DFT results

compound; case; method; tensile surface stress averaged over directions [N/m]
B19 MgCd(101) slab; Mg termination above Cd; r2SCAN; 1.1